[PET-MAD-S 1.6 (machine-learned potential)] Al2Se3 [Cc], +2% biaxial strain in the (001) plane: strain energy = 3.802 meV per atom, half-trace of the in-plane stress tensor (compression negative) = 1.139 GPa
[MACE-MPA-0 (machine-learned potential)] MoP2 [Cmc21], +6.75% shear strain between [001] and [010]: strain energy = 25.83 meV per atom, shear stress σ_s = 8.592 GPa
[DFT-PBEsol] orthorhombic AlIn2BAs4 [Amm2, no. 38], +1.5% biaxial strain in the (001) plane: strain energy = 3.056 meV per atom, half-trace of the in-plane stress tensor (compression negative) = 1.410 GPa
[HISS] tetragonal Al6PdCa [P4/mmm, no. 123], -1.6% biaxial strain in the (001) plane (remark: doubtful): strain energy = 4.264 meV per atom
[DFT-PBEsol] rhombohedral Al2BiLaO6 [R3, no. 146], +3% biaxial strain in the (0001) plane: strain energy = 24.38 meV per atom, half-trace of the in-plane stress tensor (compression negative) = 11.43 GPa
[PET-OMAD-S (machine-learned potential)] monoclinic ZrRb2Cl2I4 [C2/m, no. 12], +1% biaxial strain in the (001) plane: strain energy = 0.593 meV per atom, half-trace of the in-plane stress tensor (compression negative) = 0.242 GPa
[PET-OMAD-S+D3(BJ) (machine-learned potential)] Al5As2Sb3 [I-4m2], -2% biaxial strain in the (001) plane: strain energy = 5.460 meV per atom, half-trace of the in-plane stress tensor (compression negative) = -1.720 GPa
[PET-OMat-S (machine-learned potential)] Rb2CaThO4 [P2/m], +3.6% biaxial strain in the (010) plane: strain energy = 18.11 meV per atom, half-trace of the in-plane stress tensor (compression negative) = 4.017 GPa
[DFT-r2SCAN] tetragonal strontium selenate [I4_1/a, no. 88], -2.25% biaxial strain in the (001) plane: strain energy = 7.053 meV per atom, half-trace of the in-plane stress tensor (compression negative) = -3.738 GPa
[DFT-r2SCAN] monoclinic HZO [Pc, no. 7], +1% biaxial strain in the (001) plane: strain energy = 3.173 meV per atom, half-trace of the in-plane stress tensor (compression negative) = 4.497 GPa
[DFT-PBEsol] tetragonal CuBa4LiC2O10 [I-42m, no. 121], +0.75% uniaxial strain along [100]: strain energy = 0.292 meV per atom, applied uniaxial stress (σ > 0 for tension) = 0.907 GPa
[MACE-MPA-0 (machine-learned potential)] orthorhombic manganese telluride [Cmc2_1, no. 36], +2.4% uniaxial strain along [100] (remark: doubtful): strain energy = 1.835 meV per atom, applied uniaxial stress (σ > 0 for tension) = 0.756 GPa
[SCAN] trigonal Y2Cs2S3Te [P3m1, no. 156], -3% biaxial strain in the (0001) plane: strain energy = 16.79 meV per atom, half-trace of the in-plane stress tensor (compression negative) = -2.824 GPa
[DFT (LDA)] wurtzite cadmium sulfide [P6_3mc, no. 186], +1.5% biaxial strain in the (0001) plane: strain energy = 3.067 meV per atom, half-trace of the in-plane stress tensor (compression negative) = 1.491 GPa
[r2SCAN-L] CuAu-ordered GaAlN2 [P-4m2], +1.12% shear strain between [100] and [001]: strain energy = 0.723 meV per atom, shear stress σ_s = 1.899 GPa
[MS0] rhombohedral Hg2Cd3S5 [R3m, no. 160], -3% uniaxial strain along [0001], other dimensions held: strain energy = 7.392 meV per atom, applied uniaxial stress (σ > 0 for tension) = -2.770 GPa
[PET-MAD-S 1.6 (machine-learned potential)] monoclinic AgRh2La2 [P2/m, no. 10], +2.4% biaxial strain in the (001) plane: strain energy = 10.70 meV per atom, half-trace of the in-plane stress tensor (compression negative) = 2.925 GPa
[PET-OMAD-S (machine-learned potential)] Cd4Hg2STe5 [P3m1], +1% biaxial strain in the (0001) plane: strain energy = 1.407 meV per atom, half-trace of the in-plane stress tensor (compression negative) = 0.695 GPa
[vdW-DF2] rock-salt PbSe [Fm-3m], +2.4% biaxial strain in the (110) plane, other dimensions held: strain energy = 10.50 meV per atom, half-trace of the in-plane stress tensor (compression negative) = 2.034 GPa
[DFT-r2SCAN] trigonal Zn2Hg4S3Se3 [P3m1, no. 156], -1.5% biaxial strain in the (0001) plane: strain energy = 3.176 meV per atom, half-trace of the in-plane stress tensor (compression negative) = -1.348 GPa
[PET-MAD-S 1.6 (machine-learned potential)] rhombohedral Sn4Au2Pd [R-3m, no. 166], +2% uniaxial strain along [0001]: strain energy = 2.528 meV per atom, applied uniaxial stress (σ > 0 for tension) = 1.675 GPa
[HISS] alpha′-InAg3 [Pm-3m, no. 221], +1% uniaxial strain along [111] (remark: doubtful: the k-mesh, or the interpolation on it, may be too coarse): strain energy = 0.774 meV per atom, applied uniaxial stress (σ > 0 for tension) = 1.315 GPa
[DFT (LDA)] trigonal Zr3S2Se4 [P-3m1, no. 164], -2% biaxial strain in the (0001) plane: strain energy = 7.275 meV per atom, half-trace of the in-plane stress tensor (compression negative) = -2.489 GPa
[vdW-DF-C09] tetragonal lithium oxide [P4_2/mnm, no. 136], +1.5% uniaxial strain along [100]: strain energy = 0.124 meV per atom, applied uniaxial stress (σ > 0 for tension) = 0.337 GPa